With PBEsol ΔSCF on r2SCAN+rVV10 geometries, we obtain for a surface Ga atom (bonded to 3 N, and to O of the adsorbate; 0.1 Å below the adsorbate-free surface's top heavy atom) beside intact adsorbed MeOH on clean (10-10) surface of GaN (coverage 1.01 per nm²) (remark: its lab check passed, but had no case like this; its calibration, in a metal, may not carry over; at best metastable, as a reacted form is lower) a Ga 2p3/2 BE (vs. E_vac of the adsorbate-free surface, one-point calibration to experiment) of 1121.97 eV.
Calculations on a surface Ga atom (bonded to 2 O, and to 2 F of the adsorbate; 0.2 Å below the adsorbate-free surface's top heavy atom) beside reacted NF3 (split into NO (with O from the slab, with no bond to the surface) and 3 × F (on Ga)) on bare β-Ga2O3 (010) surface (coverage 0.73 per nm²) with PBEsol ΔSCF on r2SCAN+rVV10 geometries (remark: its lab check passed, but had no case like this; the surface is metastable, as it has a lower form; its calibration, in a metal, may not carry over; other products may be lower) yield a Ga 2p3/2 BE (vs. E_vac of the adsorbate-free surface, one-point calibration to experiment) of 1124.09 eV.